Computed values

Q: What does SevenNet-l3i5 (machine-learned potential) give for Zn$_3$SrBa$_3$H$_{14}$ in #157?
A: The minimum optical phonon frequency ω$_{min}$ at the Γ point (imaginary modes negative) is -226.9 cm⁻¹.

Q: What does PET-OMat-S (machine-learned potential) give for Ni$_2$CoRu in #44?
A: The minimum optical phonon frequency ω$_{min}$ at the Γ point (imaginary modes negative) is 142.2 cm⁻¹.

Task: estimate the PET-OMat-S (machine-learned potential) result for HfFe2Sn3 in Cmmm.
Answer: minimum optical phonon frequency ω$_{min}$ at the Γ point (imaginary modes negative) 35.64 cm⁻¹

Task: estimate the r2SCAN meta-GGA result for SnCuAu$_2$ in #225.
Answer: minimum optical phonon frequency ω$_{min}$ at the Γ point (imaginary modes negative) 72.06 cm⁻¹

Q: What does PET-OMAD-S+D3(BJ) (machine-learned potential) give for carbon disulphide (CS$_2$) in #64 (P = 4 GPa)?
A: The minimum optical phonon frequency ω$_{min}$ at the Γ point (imaginary modes negative) is 69.71 cm⁻¹.

Q: What does PET-MAD-S 1.6 (machine-learned potential) give for In$_2$Au$_3$ in #166 (remark: doubtful: it relaxed to a cell whose proportions differ from the given one's by over 8%)?
A: The minimum optical phonon frequency ω$_{min}$ at the Γ point (imaginary modes negative) is 62.23 cm⁻¹.

Task: estimate the PET-OMat-S+D3(BJ) (machine-learned potential) result for C$_8$H$_8$Br$_4$ in #14 (P = 1.5 GPa).
Answer: minimum optical phonon frequency ω$_{min}$ at the Γ point (imaginary modes negative) 29.12 cm⁻¹

Q: What does SevenNet-0 (machine-learned potential) give for Zr$_2$HfBa$_3$As$_6$ in #12?
A: The minimum optical phonon frequency ω$_{min}$ at the Γ point (imaginary modes negative) is 49.77 cm⁻¹.